DFT-HSE06 run on W2PtAl3 (R-3m), cell parameters taken from Ta2PtAl3 finished: electronic DOS in a window of about ±0.2 eV centered on the Fermi energy = 0.357 states/eV per atom
WC run on ordered Mg1.5Zn0.5Cu (Cmmm) finished: electronic DOS in a window of about ±0.2 eV centered on the Fermi energy = 0.301 states/eV per atom
DFT-PBEsol run on Ti4CoCu (P4/mmm), (110) biaxial strain, ε = +1% finished: electronic DOS in a window of about ±0.2 eV centered on the Fermi energy = 0.658 states/eV per atom, spin polarization around the Fermi energy = -0.08 %, maximum atom-resolved spin moment = 0.360 μB, strain energy = 1.683 meV atom⁻¹, mean biaxial stress (tension positive) = 1.945 GPa
DFT-r2SCAN run on Ta5Mn3 (P4/mmm), uniaxial ε_[001] = +2.25%, ε_⊥ = 0 finished: electronic DOS in a window of about ±0.2 eV centered on the Fermi energy = 0.318 states/eV per atom, stress along the uniaxial loading direction (positive for tension) = 8.415 GPa
WC run on nickel disilicide (NiSi2) (Fm-3m), (001) biaxial strain, ε = +0.75% finished: electronic DOS in a window of about ±0.2 eV centered on the Fermi energy = 0.297 states/eV per atom, average Fermi velocity = 6.777 10⁵ m/s, strain energy = 0.709 meV atom⁻¹, mean biaxial stress (tension positive) = 1.111 GPa
DFT-PBEsol run on Ba3NaMg4 (P4/mmm), on the lattice of Ba3SrMg4 finished: electronic DOS in a window of about ±0.2 eV centered on the Fermi energy = 0.901 states/eV per atom
LDA (VWN) run on FeRhPdMn (I-4m2), under 9 GPa finished: electronic DOS in a window of about ±0.2 eV centered on the Fermi energy = 0.914 states/eV per atom, average Fermi velocity = 2.723 10⁵ m/s, maximum atom-resolved spin moment = 2.894 μB
DFT-HSE06 run on LiPt3 (Pm-3m), cell parameters taken from ErPt3 (remark: doubtful) finished: electronic DOS in a window of about ±0.2 eV centered on the Fermi energy = 0.484 states/eV per atom, average Fermi velocity = 6.763 10⁵ m/s